{"compound": "wurtzite GaN with Zn on 8.33% of the cation sites and Nb on 4.17% of the cation sites", "system": "stress-free, one quasi-random Ga42Zn4Nb2N48 cell, uniform polarization reversal through the layered hexagonal structure", "method": "HSE06 on r²SCAN+rVV10 geometries", "remark": "not checked against measurements", "polarization switching barrier [meV per formula unit]": 413.3}
{"compound": "wurtzite Al0.83Sc0.17N with Ga on 50% of the cation sites", "system": "stress-free, one quasi-random Ga24Al16Sc8N48 cell, lowest unconstrained path found for polarization reversal in 48 formula units", "method": "r²SCAN+rVV10", "remark": "not checked against measurements", "polarization switching barrier [meV per formula unit]": 94.4}
{"compound": "magnesium-doped HfO2 in the polar Pca2_1 phase, Mg on 3.12% of cation sites with compensating V_O on 1.56% of O sites", "system": "(111) film at -1% biaxial strain, one quasi-random Hf31MgO63 cell, uniform polarization reversal with the polar and spacer layers swapping roles", "method": "r²SCAN+rVV10", "remark": "not checked against measurements; another path to the same state is lower", "polarization switching barrier [meV per formula unit]": 85.5}
{"compound": "polar orthorhombic (Pca21) ZrO2 with Ti on 6.25% of the cation sites", "system": "(111) film at 0% biaxial strain, one quasi-random Zr30Ti2O64 cell, lowest unconstrained path found for polarization reversal in 32 formula units", "method": "r²SCAN+rVV10", "remark": "not checked against measurements", "polarization switching barrier [meV per formula unit]": 30.2}
{"compound": "magnesium-doped Hf0.5Zr0.5O2 in the polar Pca2_1 phase, Mg on 3.12% of cation sites with compensating V_O on 1.56% of O sites", "system": "(111) film at +1% biaxial strain, one quasi-random Zr16Hf15MgO63 cell, uniform polarization reversal through the tetragonal structure", "method": "r²SCAN+rVV10", "remark": "not checked against measurements; the tetragonal structure is distorted", "polarization switching barrier [meV per formula unit]": 42.1, "reaction energy of polarization switching, E_final − E_initial, without dopant rearrangement [meV per formula unit]": 8.5, "Ps = ΔP/2 along the c axis [μC cm⁻²]": 47.2, "out-of-plane spontaneous polarization [μC cm⁻²]": 27.2}
{"compound": "Pca21-phase HfO2 in which Zr fills adjacent cation planes normal to a in turn, on 75% of the cation sites", "system": "stress-free, Zr24Hf8O64 cell, lowest unconstrained path found for polarization reversal in 32 formula units", "method": "r2SCAN", "remark": "not checked against measurements", "polarization switching barrier [meV per formula unit]": 49.2}
{"compound": "scandium-doped ZrO2 in the polar Pca2_1 phase, Sc on 6.25% of cation sites with compensating V_O on 1.56% of O sites", "system": "(001) film at +3% biaxial strain, one quasi-random Zr30Sc2O63 cell, uniform polarization reversal with the polar and spacer layers swapping roles", "method": "r²SCAN+rVV10", "remark": "not checked against measurements; the path passes a structure below both polar states; probably an upper bound", "polarization switching barrier [meV per formula unit]": 8.7}
{"compound": "HfO2:Sn (Pca2₁, Sn on 25% of cation sites)", "system": "stress-free, one quasi-random Hf24Sn8O64 cell, uniform polarization reversal with the polar and spacer layers swapping roles", "method": "r²SCAN+rVV10", "remark": "not checked against measurements; the path passes a structure below both polar states", "polarization switching barrier [meV per formula unit]": 12.0}
{"compound": "aluminum-doped Hf0.5Zr0.5O2 in the polar Pca2_1 phase, Al on 6.25% of cation sites with compensating V_O on 1.56% of O sites", "system": "stress-free, one quasi-random Hf15Zr15Al2O63 cell, lowest unconstrained path found for polarization reversal in 32 formula units", "method": "r²SCAN+rVV10", "remark": "not checked against measurements", "polarization switching barrier [meV per formula unit]": 30.4}
{"compound": "yttrium-doped ZrO2 in the polar Pca2_1 phase, Y on 6.25% of cation sites with compensating V_O on 1.56% of O sites", "system": "(001) film at +1% biaxial strain, one quasi-random Zr30Y2O63 cell, uniform polarization reversal with oxygen crossing the cation planes, through Pbcm", "method": "PBEsol", "remark": "not checked against measurements", "polarization switching barrier [meV per formula unit]": 140.5, "reaction energy of polarization switching, E_final − E_initial, without dopant rearrangement [meV per formula unit]": 2.6, "Ps = ΔP/2 along the c axis [μC cm⁻²]": 67.3}
{"compound": "yttrium-doped wurtzite Al0.67Sc0.33N (16.7% of cation sites)", "system": "stress-free, one quasi-random Al24Sc16Y8N48 cell, lowest unconstrained path found for polarization reversal in 48 formula units", "method": "PBEsol", "remark": "not checked against measurements", "polarization switching barrier [meV per formula unit]": 38.9}
{"compound": "wurtzite ZnO with Mg on 33.3% of the cation sites", "system": "(0001) film at 0% biaxial strain, one quasi-random Zn32Mg16O48 cell, uniform polarization reversal through the layered hexagonal structure", "method": "PBEsol", "remark": "not checked against measurements", "polarization switching barrier [meV per formula unit]": 198.7, "reaction energy of polarization switching, E_final − E_initial, without dopant rearrangement [meV per formula unit]": -0.1}